{"compound": "Mg3Cd2ZnTe6", "space_group": "P3m1", "method": "PET-OMat-S+D3(BJ) (machine-learned potential)", "remark": "without LO-TO splitting", "highest zone-center phonon [cm-1]": 280}
{"compound": "ordered Sc0.5In0.5N", "space_group": "P3m1, trigonal", "system": "under uniaxial strain of -4.5% in the [1-100] direction", "method": "PET-OMat-S (machine-learned potential)", "volume [Å³/atom]": 15.1}
{"compound": "Hf4AuC2S", "space_group": "P-6m2, hexagonal", "method": "PBEsol", "resistivity at 300 K [μΩ cm]": 52.2}
{"compound": "Ti3N", "space_group": "R-3c, rhombohedral", "method": "PBEsol", "resistivity at 300 K [μΩ cm]": 69.4}
{"compound": "ZrHf2Mo", "space_group": "P4/mmm, tetragonal", "system": "keeping the ZrTi2Mo lattice", "method": "PBEsol", "resistivity times mean free path, ρλ (in the basal plane) [10⁻¹⁶ Ω m²]": 4.558, "resistivity times mean free path, ρλ (along c) [10⁻¹⁶ Ω m²]": 8.079}
{"compound": "ordered Hg0.25Zn0.75Se", "space_group": "R3m, rhombohedral", "system": "keeping the HgZn3S4 lattice", "method": "HSE06", "theoretical band gap [eV]": 1.57}
{"compound": "Ta3Mo3Ge2Si", "space_group": "P-62m, hexagonal", "method": "MS-PBEl", "formation energy [eV/atom]": -0.42}
{"compound": "GaPd2Cu", "space_group": "Fm-3m, cubic", "method": "r2SCAN+rVV10", "density of states within about 0.2 eV of the Fermi level [states/eV per atom]": 0.405, "mean Fermi velocity [10⁵ m/s]": 7.531}
{"compound": "ordered SnS1.75Se0.25", "space_group": "R3m, rhombohedral", "method": "PBEsol", "electron effective mass [m_e]": 0.39}
{"compound": "Ba3SiS4O", "space_group": "R3m, rhombohedral", "method": "PBEsol", "volume [Å³/atom]": 27.0}
{"compound": "PtPdNi2Si2", "space_group": "P4mm, tetragonal", "method": "MACE-MPA-0 (machine-learned potential)", "formation energy [eV/atom]": -0.64}
{"compound": "Zr3Si4C7", "space_group": "R3m, rhombohedral", "method": "PBEsol", "remark": "doubtful", "mean electronic relative permittivity": 14.75, "long-wavelength refractive index (mean over directions)": 3.840}
{"compound": "Ba2HfPtO6", "space_group": "Fm-3m, cubic", "method": "mBJ", "remark": "doubtful", "hole mass (harmonic mean over directions) [m_e]": 2.308}
{"compound": "Nb4Pd", "space_group": "Fmmm, orthorhombic", "method": "vdW-DF3-opt2", "volume [Å³/atom]": 17.1}
{"compound": "NaIrF6", "space_group": "R-3", "method": "BLYP", "volume [Å³/atom]": 15.4}
{"compound": "WPtCd", "space_group": "P4/nmm, tetragonal", "system": "+3% isotropic strain within the (001) plane", "method": "r2SCAN", "lowest optical phonon at the zone centre (negative if imaginary) [cm⁻¹]": -31.71}